First-principles data

monoclinic ordered IrGe0.5Si0.5 (P21), (001) plane strained biaxially by +1.5%
functional: PBE
longest Ge bond length in the first coordination shell: 3.071 angstrom
out-of-plane strain normal to (001): -1.657 %

hexagonal Hf1 N2 V1 (P-6m2)
functional: PET-MAD-S 1.6 (machine-learned potential)
C44: 161.6 GPa
ν_VRH: 0.226
longitudinal sound speed in the polycrystalline material: 7.008 km s⁻¹
transverse elastic wave velocity in the polycrystal: 4.168 km s⁻¹
Debye temperature Θ_D from the average sound velocity: 637.1 K

ZrTi3Si4 (Pmmm), on the lattice of NbTi3Si4
functional: PBE
electronic density of states near the Fermi level (within about 0.2 eV): 0.533 states/eV per atom

orthorhombic O8 Sn3 Ti1 (Immm), uniaxial strain ∥ [100]: -1.5%
functional: PET-MAD-S 1.6 (machine-learned potential)
mean atomic volume: 12 Å3/atom

rhombohedral Ca1 Ga2 O6 Pb1 (R-3), pressurized to 3 GPa
functional: r2SCAN
mean atomic volume: 13 Å3/atom

monoclinic Mo2 W1 (C2/m), (001) plane strained biaxially by -2%
functional: PBEsol
mean atomic volume: 15 Å3/atom

orthorhombic indium monoselenide (InSe) (Pnnm), initial symmetry P21/c
functional: MACE-MPA-0 (machine-learned potential)
relative total energy (Pnnm phase taken as zero): 0.00 meV per atom

monoclinic S2 Sn1 Zn1 (Pm)
functional: PBEsol
m_e*: 0.28 m_e

tetragonal hafnium orthosilicate (HfSiO4) (I41md)
functional: r2SCAN0
computed band gap: 6.3 eV
expt.: HfSiO4 (amorphous): band gap = 6.0 eV

cubic PTO
functional: PBE0
computed direct band gap: 3.420 eV

orthorhombic ordered BiOCl0.75Br0.25 (Amm2), (001) plane strained biaxially by +3%
functional: PBE+D3(BJ)
remark: doubtful
reciprocal of the direction-averaged inverse hole effective mass: 2.156 m_e

rhombohedral ordered In0.8Ga0.2P (R3m)
functional: PBE
mean atomic volume: 25 Å3/atom

2H-copper gallium oxide (P63/mmc)
functional: PBEsol
computed band gap: 0.9 eV
expt.: CuGaO2 (delafossite): optical gap = 3.6 eV (direct absorption edge)

orthorhombic ordered Pb3SnSe1.5Te2.5 (Amm2), (001) plane strained biaxially by -1%
functional: PBEsol
computed band gap: 0.0 eV

orthorhombic Ge1 Te4 Zr1 (Cmc21), sheared by +2.25% between the [100] and [001] axes
functional: rVV10
computed direct band gap: 0.292 eV

monoclinic S1 Se1 Sn1 (P2/m)
functional: MACE-MPA-0+D3(BJ) (machine-learned potential)
mean atomic volume: 24 Å3/atom